Formula & Symmetry & Theory & Result \\
\hline
Cu3Zn2 & R-3m, rhombohedral & r2SCAN meta-GGA & interband part of Im ε(ω) at a photon energy of 0.5 eV 52; interband part of Im ε(ω) at a photon energy of 0.75 eV 19; interband part of Im ε(ω) at a photon energy of 1 eV 11; interband part of Im ε(ω) at a photon energy of 1.25 eV 11; interband part of Im ε(ω) at a photon energy of 1.5 eV 8.3; interband part of Im ε(ω) at a photon energy of 2 eV 5.8 \\
SnP3 & R-3m, rhombohedral & r2SCAN meta-GGA & worst-axis ρ0λ 34.0 ×10⁻¹⁶ Ω m² \\
ScHfCu2Al4 & Amm2, orthorhombic & r2SCAN meta-GGA & ⟨V_Bader⟩(Sc) 11.6 Å³; ⟨V_Bader⟩(Hf) 16.4 Å³; ⟨V_Bader⟩(Cu) 23.5 Å³; ⟨V_Bader⟩(Al) 13.4 Å³ \\
Cs3EuSb2O6 & P-3m1, trigonal & HSE06 hybrid DFT & calculated min. direct gap 2.46 eV \\
Pb2OsO6 & P21/c, monoclinic & r2SCAN meta-GGA & ε1 at 633 nm 0.38; imaginary permittivity ε″ at 633 nm 6.3 \\
CsRbMnF6 & F-43m, cubic & r2SCAN+U & NN Mn–F separation 1.81 Å; NN Cs–F separation 3.11 Å; NN Rb–F separation 3.11 Å \\
Pd6Sb2P & P-62m & r2SCAN meta-GGA & DOS(EF) 0.55 per eV per atom \\
Ga3Cm(BO3)4 & R32, rhombohedral & r2SCAN meta-GGA & Vzz at the Ga nucleus -1.08 ×10²¹ V/m²; ηQ(Ga) 0.62; unsigned quadrupole coupling constant (QCC) of Ga 4.48 MHz; frequency of the uppermost Ga NQR line 2.38 MHz \\
bridgmanite (MgSiO3) & Pnma, orthorhombic & r2SCAN meta-GGA & Si 3p orbital occupancy per atom 0.9; barycentre of the filled part of the Si 3p band referenced to the valence band edge Ev -5.56 eV; O 2p orbital occupancy per atom 5.3; barycentre of the filled part of the O 2p band referenced to the valence band edge Ev -2.72 eV \\
C4H6CuO6 & P21/c, monoclinic & r2SCAN+rVV10 shifted to the HSE06 gap & refractive index in the long-wavelength limit 1.62; ε_inf 2.61; n(589 nm) 1.63; double refraction at long wavelengths 0.090; birefringence at 589 nm 0.101; Abbe number 45 \\
Mg3Zn3Al8 & Immm & r2SCAN meta-GGA & DOS(EF) 0.31 per eV per atom \\
CsRb5ZnFeO5 & Cm, monoclinic & r2SCAN+U & AFM–PM transition temperature TN 0.90 K; mean-field transition temperature TMF 3.3 K; Weiss temperature θW -2.6 K; magnon bandwidth 0.50 meV; maximum magnon propagation speed 0.40 km/s \\
Sr3Au2Al9 & Immm & r2SCAN meta-GGA & ΔEf -0.4 eV atom⁻¹ \\
Tl5Pu3O12 & P-62m & r2SCAN+U & cell volume per atom 18 Å³ per atom \\
K3Au3Sb2 & R-3m, rhombohedral & r2SCAN+rVV10 & Vzz at the Sb nucleus 3.63 ×10²¹ V/m²; ηQ(Sb) 0.00; unsigned quadrupole coupling constant (QCC) of Sb 47.6 MHz; frequency of the uppermost Sb NQR line 14.3 MHz \\
MgTe6O13 & R-3, rhombohedral & r2SCAN meta-GGA & shear elastic modulus 35.1 GPa; E-modulus 84.3 GPa; Poisson's ratio σ 0.20; D_calc 5.76 g/cm³; bulk modulus 47.1 GPa; Ranganathan–Ostoja-Starzewski anisotropy index 0.62 \\
ScCu5Sn2 & P4/mmm, tetragonal & r2SCAN meta-GGA & calculated energy gap 0.0 eV \\
Sr2MnTiO6 & P4/mmm, tetragonal & r2SCAN+U & 11 component of the elastic stiffness tensor in Voigt notation 350 GPa; 12 component of the elastic stiffness tensor in Voigt notation 107 GPa; 13 component of the elastic stiffness tensor in Voigt notation 106 GPa; 33 component of the elastic stiffness tensor in Voigt notation 350 GPa; 44 component of the elastic stiffness tensor in Voigt notation 128 GPa; 66 component of the elastic stiffness tensor in Voigt notation 128 GPa \\
K3InF4 & Pmn21 & HSE06 hybrid DFT & calculated min. direct gap 4.47 eV; calculated band gap with SOC 4.15 eV \\
A15 V3Pt & Pm-3n & r2SCAN meta-GGA & largest sphere-integrated spin magnetic moment 0.71 μB \\
Tl2Rh2PuO6 & C2/m & r2SCAN meta-GGA & NN Rh–O separation 2.07 Å; NN Pu–O separation 2.24 Å; NN Tl–O separation 2.82 Å \\
Mn5Ru & Cmmm & r2SCAN meta-GGA & 44 component of the elastic stiffness tensor in Voigt notation 110 GPa; 55 component of the elastic stiffness tensor in Voigt notation 68.7 GPa; 66 component of the elastic stiffness tensor in Voigt notation 112 GPa \\
Ca4Pt3 & R-3m, rhombohedral & r2SCAN meta-GGA & DOS(EF) 0.35 per eV per atom \\
Na3Cd2OsO6 & C2/m, monoclinic & r2SCAN meta-GGA & Weiss temperature θW -267 K \\
C11H15N5O2 & P-1 & r2SCAN+rVV10 & ΔEf -0.2 eV atom⁻¹ \\
K2CeTa5O15 & P4/mbm, tetragonal & r2SCAN+U shifted to the HSE06 gap & lowest photon energy with direct absorption coefficient α_dir ≥ 1 μm⁻¹ 5.16 eV; calculated absorption onset energy minus bandgap 2.41 eV; lowest photon energy with direct absorption coefficient α_dir ≥ 10 μm⁻¹ 5.42 eV; direct absorption coefficient at 589 nm 0.00 per μm; ideal PCE at 0.5 μm absorber thickness (direct transitions only) 1.6 % \\
SrV(BO3)2 & P-1 & r2SCAN+U & electron effective mass along [010] 1.8 m_0; conduction-band effective mass 24° off the bc-plane normal 19 m_0 \\
LaRuSb3 & Pbcm & r2SCAN+rVV10 & density of states at the Fermi level with spin-orbit coupling 0.48 per eV per atom \\
MgAg8In2 & C2/m, monoclinic & r2SCAN meta-GGA & calculated energy gap 0.0 eV \\
CoNi3 & Pmmm, orthorhombic & r2SCAN meta-GGA & 44 component of the elastic stiffness tensor in Voigt notation 148 GPa; 55 component of the elastic stiffness tensor in Voigt notation 45.1 GPa; 66 component of the elastic stiffness tensor in Voigt notation 142 GPa \\
BaSrNi3 & P3m1, trigonal & r2SCAN+rVV10 & compression modulus 37 GPa \\
ZnCr2(PO4)2 & C2/c & r2SCAN+U & electron density-of-states effective mass 2.3 m_0; 300 K effective density of conduction-band states NC 8.7e+19 per cm³; CB1–CB2 separation within the CBM spin channel 0.00 eV; E_CBM(opposite spin) − E_CBM 0.15 eV; effective mass of holes 18 m_0; valence band DOS mass 9.6 m_0 \\